Computed values

formula  symmetry  system  method  remark  electron effective mass [m0]
BiLiO6Si2  R3  -  HSE06 hybrid DFT  -  0.31
C10H8N2S2  P21/c  P = 3 GPa  rVV10  -  1.15
Cu3PSe4  I-42m  -  HSE06 hybrid DFT  doubtful  0.15
Se2W  P-6m2  under +5.4% shear between [11-20] and [1-100]  DFT-LDA  doubtful  0.54
AsPSnZn  I212121  +3.6% uniaxial strain parallel to [100]  GLLB-SC  -  0.04
C7H5P  Pc  +0.5% uniaxial strain parallel to [010]  rVV10  -  2.12
LiNbIrGa  F-43m  -  HSE12  -  0.32
Hg2P4PbSi  I-4  -  MS2  doubtful: the gap is so narrow that the bands may be inverted  0.02
2H-AlCuO2  P63/mmc  +1.6% uniaxial strain parallel to [11-20]  r²SCAN+D3(BJ)  -  0.71
In4O9Pb3  R32  cell parameters taken from Ba3In4O9  GGA-PBEsol  -  0.73
CO2-III  Cmce  -  HSE06+D3  -  0.71
GeF4  C2/c  -  DFT-LDA  -  0.64
CaGa4O7  C2/c  +1.5% uniaxial strain parallel to [010]  EV93  -  0.39
CaCu2Te2  P-3m1  -  LDA+U  -  0.40
C4H4O2  P-1  -  DFT-LDA  doubtful  3.81
Mg3ZnPb2S4Se2  P1  on the lattice of Mg3ZnCd2S4Se2  GGA-PBEsol  -  0.78